V2Zn5Fe (space group C222), at the lattice parameters of V2AlZn5 by PBEsol+DMFT => largest local d moment surviving at long times in the paramagnet 2.736 μB, highest instantaneous on-site magnetic moment of the d electrons 3.183 μB
Sc3In2Al (space group P4/mmm) by rMS-RPBEl => E_form -0.47 eV/atom
Cs5RbCl2Br4 (space group C2/m) by r2SCAN meta-GGA => calculated band gap 4.97 eV
V2W2O11 (space group R-3m) by rVV10 => lowest optical phonon frequency at Γ (imaginary shown as negative) -461.9 cm-1
CuPdP (space group F-43m) by DFT (PBEsol) => mean atomic volume 14.2 Å^3/atom
rock-salt cadmium oxide, at the lattice parameters of CaO by DFT-LDA => density of electronic states g(E) within roughly 0.2 eV on either side of the Fermi level 0.256 states/eV per atom, Fermi velocity averaged over the Fermi surface 2.376 10⁵ m/s
MnInSi (space group Pmmm) by HSE06 hybrid DFT => density of electronic states g(E) within roughly 0.4 eV on either side of the Fermi level 0.369 states/eV per atom, largest on-site spin moment 3.980 μB
Ag2Al (space group Fm-3m) by rSCAN => mean atomic volume 18.9 Å^3/atom
Ba4TeSe3 (space group R-3m) by DFT-LDA => mean atomic volume 35.7 Å^3/atom
ordered In0.25Ga0.75P0.5Sb0.5 (space group C2) by DFT-LDA => E_form -0.22 eV/atom
KAlS2 (space group I-42d) by MN15-L => effective mass of electrons 0.35 m_e
Sn2PbSi (space group C2) by DFT-LDA => lowest optical phonon frequency at Γ (imaginary shown as negative) 38.63 cm-1
CaAg2Se2 (space group P-3m1) by DFT-LDA => calculated lowest direct bandgap 0.455 eV
ordered Mg0.25Hg0.75S0.75Te0.25 (space group Pmn21) by HSEsol => calculated lowest direct bandgap 1.141 eV, hole effective mass (harmonic mean over directions) 0.278 m_e
ZnPt2In (space group Pmm2) by HSE12 => lowest optical phonon frequency at Γ (imaginary shown as negative) 35.55 cm-1
In2Ga2N3Sb (space group R3m), 4 GPa by r2SCAN meta-GGA (remark: without LO-TO splitting) => highest Γ-point phonon frequency 659 cm-1